{"formula": "Na3BaAcO4", "sg": "Cm", "case": "element: Na, temperature: 600, vacancies: 2", "xc": "PET-MAD corrected by r²SCAN, by classical dynamics", "remark": "an upper limit", "log ionic conductivity of Na (or its upper limit) at 600 K with 2% of its sites empty [log₁₀ of S/cm]": -1.27}